We ran DFT-PBEsol on chlorine displaced off-center from the aluminum lattice site in Mo$_{3}$Al$_{8}$ [C2/m, no. 12] (Wyckoff 4i Al site, nearest atom Al at 2.65 Å, cell angle β = 101°) (remark: not checked against measurements) and found that its E_f − E_f,min for Cl sites, Al-rich limit bounded by zero native defect formation energy is 2.89 eV, its E_f − E_f,min for Cl sites, Mo-rich limit bounded by zero native defect formation energy is 0.58 eV and its ΔEf relative to the most stable Cl site (midpoint chemical potentials) is 1.21 eV.